harmonic transition-state theory on r2SCAN+rVV10//rev-vdW-DF2 run on reaction N(CH3)2* + NH3* → HN(CH3)2* + NH2* on Mo/N-terminated β-Mo2N(001) (remark: the same calculation in rev-vdW-DF2 missed its lab check on barriers; the program warned about an electronic state) finished: log10(kf/s⁻¹) at 200 °C, per site at unit coverages = 12.0, log10(kf/s⁻¹) at 300 °C, per site at unit coverages = 12.0, log10(kf/s⁻¹) at 400 °C, per site at unit coverages = 12.0
harmonic transition-state theory on r2SCAN+rVV10//rev-vdW-DF2 run on surface dissociation step HCHO* + * → CH2* + O* on N/Ti-terminated TiN(100) (remark: the same calculation in rev-vdW-DF2 missed its lab check on barriers; the barrier may be too low, as DFT didn't follow the whole path) finished: log10 k_fwd (s⁻¹) at 200 °C = 2.4, log10 k_fwd (s⁻¹) at 300 °C = 4.3, log10 k_fwd (s⁻¹) at 400 °C = 5.7, log10 of the backward rate constant in site⁻¹ s⁻¹ at 300 °C and unit coverages = 5.6, log10 of the probability of reaction per surface impingement from the gas at 300 °C = 0.0
harmonic transition-state theory on RPBE//rev-vdW-DF2 run on CH4(ads) → CH3(ads) + H(ads) on the Ir(211) surface (remark: the reactant is unbound in this method, so this means little) finished: log10 k_fwd (s⁻¹) at 200 °C = 9.6, log10 k_fwd (s⁻¹) at 300 °C = 10.0, log10 k_fwd (s⁻¹) at 400 °C = 10.3
harmonic transition-state theory on rev-vdW-DF2 run on H loss from Ta(NH)F3* to give TaNF3* and H* on the N-terminated (10-11) facet of epsilon-TaN (remark: this method missed its lab check on barriers) finished: log10 k_fwd (s⁻¹) at 200 °C = 5.6, log10 k_fwd (s⁻¹) at 300 °C = 6.9, log10 k_fwd (s⁻¹) at 400 °C = 7.9, log10 of the backward rate constant in site⁻¹ s⁻¹ at 300 °C and unit coverages = -0.9